DFT results

## RhPd, (0001)-cut slab, film thickness ca. 9 Å, {0001} surface in the underlying hexagonal setting, Li substitution at the outermost Pd positions
rVV10 results
D(E) averaged from about 0.2 eV below to about 0.2 eV above E_F: 1.085 states/eV per atom

## Ag2Cu7 (space group I4/mmm, no. 139)
r2SCAN meta-GGA results
D(E) averaged from about 0.2 eV below to about 0.2 eV above E_F: 0.288 states/eV per atom

## Hf4VN4 (space group I4/m, no. 87)
r2SCAN-L results
D(E) averaged from about 0.2 eV below to about 0.2 eV above E_F: 0.378 states/eV per atom

## (101) rutile WO2 surface (space group P4_2/mnm, no. 136), thickness t = 7.1 Å
DFT (PBEsol) results
D(E) averaged from about 0.2 eV below to about 0.2 eV above E_F: 0.334 states/eV per atom

## Ag4Al (space group I4/m, no. 87)
DFT-LDA results
D(E) averaged from about 0.2 eV below to about 0.2 eV above E_F: 0.281 states/eV per atom

## (010) Au3Ge2 surface (space group P-1, no. 2), thickness t = 10.5 Å
HSE06 hybrid DFT results
D(E) averaged from about 0.2 eV below to about 0.2 eV above E_F: 0.344 states/eV per atom

## Zr2BiO2 (space group I4/mmm), (101) surface, 10.6 Å film
DFT (PBEsol) results
D(E) averaged from about 0.2 eV below to about 0.2 eV above E_F: 0.382 states/eV per atom

## (110) ScAuZnIn surface (space group F-43m, no. 216), thickness t = 4.7 Å
DFT (PBEsol) results
remark: doubtful
D(E) averaged from about 0.2 eV below to about 0.2 eV above E_F: 0.694 states/eV per atom

## TiRhCoSn (space group F-43m), (110) surface, 4.4 Å film
DFT (PBEsol) results
remark: not the ground state
D(E) averaged from about 0.2 eV below to about 0.2 eV above E_F: 0.925 states/eV per atom
highest spin magnetic moment among all atomic sites: 0.000 μB

## Mg3IrCu2 (space group P-3m1), (10-10) surface, 11.4 Å film
DFT-LDA results
D(E) averaged from about 0.2 eV below to about 0.2 eV above E_F: 0.367 states/eV per atom

## PtIn2, (101)-cut slab, ~11 Å thick, outermost In replaced by Al
DFT (PBEsol) results
remark: doubtful
D(E) averaged from about 0.2 eV below to about 0.2 eV above E_F: 0.493 states/eV per atom

## (110) InAl5 surface (space group P4/mmm, no. 123), thickness t = 10.4 Å
r2SCAN meta-GGA results
D(E) averaged from about 0.2 eV below to about 0.2 eV above E_F: 0.410 states/eV per atom

## (110) MgYPdAu surface (space group F-43m, no. 216), thickness t = 7.2 Å
rMS-RPBEl results
D(E) averaged from about 0.2 eV below to about 0.2 eV above E_F: 0.618 states/eV per atom

## La3IrSn3Ge2 (space group P-62m, no. 189)
BLYP results
D(E) averaged from about 0.2 eV below to about 0.2 eV above E_F: 0.581 states/eV per atom

## Ti4SnBiN2 (space group P-6m2, no. 187)
HSE06 hybrid DFT results
D(E) averaged from about 0.2 eV below to about 0.2 eV above E_F: 0.440 states/eV per atom

## (100) CaCuSn surface (space group P4/nmm, no. 129), thickness t = 6.7 Å
DFT (PBEsol) results
remark: doubtful
D(E) averaged from about 0.2 eV below to about 0.2 eV above E_F: 0.597 states/eV per atom

## Th2Ge, (101)-cut slab, ~12 Å thick, outermost Ge replaced by Ga
r2SCAN meta-GGA results
D(E) averaged from about 0.2 eV below to about 0.2 eV above E_F: 0.974 states/eV per atom

## (110) Ni3Sn2Sb surface (space group Cmcm, no. 63), thickness t = 11.8 Å
r2SCAN+rVV10 results
D(E) averaged from about 0.2 eV below to about 0.2 eV above E_F: 0.544 states/eV per atom

## (110) Heusler MgNi2Sb surface, thickness t = 10.8 Å
TM results
D(E) averaged from about 0.2 eV below to about 0.2 eV above E_F: 0.546 states/eV per atom

## (001) Zr2IrP surface (space group P2_1/m, no. 11), thickness t = 21.2 Å
r2SCAN+SOC results
D(E) averaged from about 0.2 eV below to about 0.2 eV above E_F: 0.603 states/eV per atom

## (11-20) Hf4C2AsTe surface (space group P-6m2, no. 187), thickness t = 3.4 Å
DFT (PBEsol) results
D(E) averaged from about 0.2 eV below to about 0.2 eV above E_F: 0.587 states/eV per atom

## Ti2InAl (space group P4/mmm, no. 123)
HSE06 hybrid DFT results
D(E) averaged from about 0.2 eV below to about 0.2 eV above E_F: 0.459 states/eV per atom
average Fermi velocity: 5.818 10⁵ m/s

## (100) YNiP2 surface (space group I-4m2, no. 119), thickness t = 5.7 Å
DFT-LDA results
D(E) averaged from about 0.2 eV below to about 0.2 eV above E_F: 0.573 states/eV per atom

## Ca2RuZn6 (space group P-3m1, no. 164)
DFT (PBEsol) results
D(E) averaged from about 0.2 eV below to about 0.2 eV above E_F: 0.409 states/eV per atom
G_VRH: 28.86 GPa
Young's modulus E in the Hill approximation: 76.42 GPa
elastic stiffness c11: 113.4 GPa
elastic stiffness c12: 36.48 GPa
elastic stiffness c13: 61.81 GPa

## (110) Hf2RhZn surface (space group P4/mmm, no. 123), thickness t = 7.0 Å
DFT (PBEsol) results
D(E) averaged from about 0.2 eV below to about 0.2 eV above E_F: 0.861 states/eV per atom

## Ru2O5 (space group C2/m), (100) surface, 7.7 Å film
BEEF-vdW results
D(E) averaged from about 0.2 eV below to about 0.2 eV above E_F: 0.624 states/eV per atom

## Ta2Fe3Co, (10-10)-cut slab, about 12 Å thick, orientation given in the ordered crystal's axes, with manganese in place of the outermost iron
HSE03 results
D(E) averaged from about 0.2 eV below to about 0.2 eV above E_F: 0.634 states/eV per atom
spin polarization near E_F: 9.60 %
highest spin magnetic moment among all atomic sites: 3.898 μB

## (001) BaAg4Sb2 surface (space group P4_2/mnm, no. 136), thickness t = 11.2 Å
vdW-DF2 results
D(E) averaged from about 0.2 eV below to about 0.2 eV above E_F: 0.243 states/eV per atom

## (110) inverse Heusler Mn2CoGe surface (space group F-43m, no. 216), thickness t = 4.0 Å
vdW-DF-cx results
D(E) averaged from about 0.2 eV below to about 0.2 eV above E_F: 0.771 states/eV per atom
highest spin magnetic moment among all atomic sites: 3.809 μB

## LaCuNiGe2 (space group P4/nmm, no. 129)
r2SCAN meta-GGA results
D(E) averaged from about 0.2 eV below to about 0.2 eV above E_F: 0.408 states/eV per atom

## MgScZnIn (space group F-43m, no. 216)
DFT (PBEsol) results
D(E) averaged from about 0.2 eV below to about 0.2 eV above E_F: 0.360 states/eV per atom
average Fermi velocity: 5.343 10⁵ m/s
G_VRH: 34.27 GPa
Young's modulus E in the Hill approximation: 87.56 GPa
elastic stiffness c11: 90.38 GPa
elastic stiffness c12: 53.16 GPa

## W (space group Pm-3n)
DFT (PBEsol) results
remark: doubtful
D(E) averaged from about 0.2 eV below to about 0.2 eV above E_F: 0.308 states/eV per atom